Calculated properties

According to r²SCAN, the HfNiAl (10-10) surface (P-62m, hexagonal) (slab thickness = 17.7 Å) has an average DOS within approximately ±0.2 eV of the Fermi level of 0.465 states/eV per atom.
At the HSEsol level, NiCuAl (Cmcm) shows an average DOS within approximately ±0.2 eV of the Fermi level of 0.205 states/eV per atom.
At the DFT-LDA level, the TiV2WN2 (010) surface (Imm2, orthorhombic) (slab thickness = 8.4 Å) shows an average DOS within approximately ±0.2 eV of the Fermi level of 0.912 states/eV per atom.
At the HSE level, Mg4PdAu2 (R-3m, rhombohedral) shows an average DOS within approximately ±0.2 eV of the Fermi level of 0.282 states/eV per atom.
According to GGA-PBEsol, the (10-10) surface of CrRhAs (P-62m) (16.6 Å film) (remark: not the ground state) has an average DOS within approximately ±0.2 eV of the Fermi level of 0.867 states/eV per atom, a spin polarization near EF of 37.69 % and a maximum site-projected spin moment of 3.320 Bohr magnetons.
According to HSE, the Sr2Ag2Ga (010) surface (C2/c, monoclinic) (slab thickness = 12.1 Å) has an average DOS within approximately ±0.2 eV of the Fermi level of 0.575 states/eV per atom.
At the r²SCAN level, a (100)-oriented film of V3Rh7 (thickness ≈ 13 Å, indexed as {110} in the underlying cubic cell, Pt substituted for the outermost Rh) shows an average DOS within approximately ±0.2 eV of the Fermi level of 0.825 states/eV per atom.
According to WC, the TiNb2Ru3 (110) surface (P4/mmm, tetragonal) (slab thickness = 10.7 Å) has an average DOS within approximately ±0.2 eV of the Fermi level of 0.882 states/eV per atom.
According to v2-sregTM, the (001) surface of Nb2VC2 (C2/m) (5.5 Å film) has an average DOS within approximately ±0.2 eV of the Fermi level of 0.746 states/eV per atom.
At the HSE level, MoNiAs (P-62m) shows an average DOS within approximately ±0.2 eV of the Fermi level of 0.635 states/eV per atom.
At the r²SCAN+SOC level, the Ti4SiC2Sb (11-20) surface (P-6m2, hexagonal) (slab thickness = 7.8 Å) shows an average DOS within approximately ±0.2 eV of the Fermi level of 0.460 states/eV per atom.
According to r²SCAN+D3(BJ), the CaIn2Ir4Ge4 (001) surface (I-42m, tetragonal) (slab thickness = 13.1 Å) has an average DOS within approximately ±0.2 eV of the Fermi level of 0.405 states/eV per atom.